Simulation summary

* LiVO(PO<sub>4</sub>)·2H<sub>2</sub>O (Cmce, no. 64): r²SCAN+U O 2p orbital occupancy per atom 5.0, mean energy of the filled oxygen 2p states measured from the valence band edge -4.63 eV
* intermetallic Ni<sub>3</sub>Sn<sub>4</sub> (R-3m, no. 166): r²SCAN Ni 3d orbital occupancy per atom 8.9, mean energy of the filled nickel 3d states measured from the Fermi level -2.03 eV, Sn 5s orbital occupancy per atom 1.5, mean energy of the filled tin 5s states measured from the Fermi level -7.53 eV, Sn 5p orbital occupancy per atom 2.7, mean energy of the filled tin 5p states measured from the Fermi level -3.63 eV
* platinum scandium fluoride PtScF<sub>6</sub> (P-1, no. 2): r²SCAN Pt 5d orbital occupancy per atom 7.8, mean energy of the filled platinum 5d states measured from the valence band edge -2.79 eV, Sc 3d orbital occupancy per atom 1.0, mean energy of the filled scandium 3d states measured from the valence band edge -4.90 eV, F 2p orbital occupancy per atom 5.6, mean energy of the filled fluorine 2p states measured from the valence band edge -4.52 eV
* Mo<sub>3</sub>InLiK<sub>2</sub>O<sub>12</sub> (P2<sub>1</sub>, no. 4): r²SCAN Mo 4d orbital occupancy per atom 3.4, mean energy of the filled molybdenum 4d states measured from the valence band edge -3.25 eV, O 2p orbital occupancy per atom 4.8, mean energy of the filled oxygen 2p states measured from the valence band edge -1.59 eV
* TlVI3 (C2/c): r²SCAN+U+rVV10 Tl 6s orbital occupancy per atom 2.0, mean energy of the filled thallium 6s states measured from the valence band edge -4.69 eV, Tl 6p orbital occupancy per atom 0.9, V 3d orbital occupancy per atom 3.7, mean energy of the filled vanadium 3d states measured from the valence band edge -0.84 eV, I 5p orbital occupancy per atom 5.3
* rubidium cerium neptunium sulfide Rb<sub>2</sub>CeNp<sub>2</sub>S<sub>6</sub> (C2/m, no. 12): r²SCAN+rVV10 Rb 4p orbital occupancy per atom 6.0, mean energy of the filled rubidium 4p states measured from the valence band edge -11.33 eV, Ce 5d orbital occupancy per atom 2.0, Ce 4f orbital occupancy per atom 1.1, mean energy of the filled cerium 4f states measured from the valence band edge -0.89 eV, Np 6d orbital occupancy per atom 2.0
* Sr6Lu2Al4O15 (C2): r²SCAN O 2p orbital occupancy per atom 5.2, mean energy of the filled oxygen 2p states measured from the valence band edge -1.60 eV
* Pb2CrF7 (P21/c): r²SCAN+U Pb 6s orbital occupancy per atom 1.9, mean energy of the filled lead 6s states measured from the valence band edge -5.19 eV, Pb 6p orbital occupancy per atom 0.6, mean energy of the filled lead 6p states measured from the valence band edge -4.26 eV, Cr 3d orbital occupancy per atom 3.9, mean energy of the filled chromium 3d states measured from the valence band edge -2.17 eV
* intermetallic LaPdPt (Imma, no. 74): r²SCAN Pt 5d orbital occupancy per atom 8.9, mean energy of the filled platinum 5d states measured from the Fermi level -3.45 eV
* VW8Mo4 (R-3m): r²SCAN V 3d orbital occupancy per atom 3.9, mean energy of the filled vanadium 3d states measured from the Fermi level -1.92 eV, W 5d orbital occupancy per atom 4.9, mean energy of the filled tungsten 5d states measured from the Fermi level -3.01 eV, Mo 4d orbital occupancy per atom 5.2, mean energy of the filled molybdenum 4d states measured from the Fermi level -3.07 eV
* yttrium tin nitride Y<sub>4</sub>SnN<sub>3</sub> (P6<sub>3</sub>/mmc, no. 194): r²SCAN Y 4d orbital occupancy per atom 1.6, mean energy of the filled yttrium 4d states measured from the Fermi level -3.21 eV, Sn 5s orbital occupancy per atom 1.5, mean energy of the filled tin 5s states measured from the Fermi level -7.35 eV, Sn 5p orbital occupancy per atom 2.8, mean energy of the filled tin 5p states measured from the Fermi level -2.39 eV
* cadmium palladium bromide Cd<sub>2</sub>PdBr<sub>8</sub> (C2/m, no. 12): r²SCAN+rVV10 Cd 4d orbital occupancy per atom 10, mean energy of the filled cadmium 4d states measured from the valence band edge -7.40 eV, Pd 4d orbital occupancy per atom 8.6, mean energy of the filled palladium 4d states measured from the valence band edge -3.50 eV, Br 4p orbital occupancy per atom 5.4, mean energy of the filled bromine 4p states measured from the valence band edge -1.72 eV
* intermetallic CaMgPd (P-62m, no. 189): r²SCAN Pd 4d orbital occupancy per atom 9.7, mean energy of the filled palladium 4d states measured from the Fermi level -3.03 eV
* intermetallic FeRhIr<sub>2</sub> (I4/mmm, no. 139): r²SCAN Fe 3d orbital occupancy per atom 6.5, mean energy of the filled iron 3d states measured from the Fermi level -3.43 eV, Rh 4d orbital occupancy per atom 8.2, mean energy of the filled rhodium 4d states measured from the Fermi level -3.33 eV, Ir 5d orbital occupancy per atom 7.9, mean energy of the filled iridium 5d states measured from the Fermi level -3.45 eV
* Nb3SeS3 (P63/m): r²SCAN Nb 4d orbital occupancy per atom 4.2, mean energy of the filled niobium 4d states measured from the Fermi level -2.83 eV, Se 4p orbital occupancy per atom 4.4, mean energy of the filled selenium 4p states measured from the Fermi level -4.71 eV, S 3p orbital occupancy per atom 4.4, mean energy of the filled sulfur 3p states measured from the Fermi level -3.96 eV
* intermetallic Sc<sub>4</sub>Ni<sub>3</sub>Au (R-3m, no. 166): r²SCAN Sc 3d orbital occupancy per atom 1.9, mean energy of the filled scandium 3d states measured from the Fermi level -2.18 eV, Ni 3d orbital occupancy per atom 8.9, mean energy of the filled nickel 3d states measured from the Fermi level -2.01 eV, Au 5d orbital occupancy per atom 9.5, mean energy of the filled gold 5d states measured from the Fermi level -5.61 eV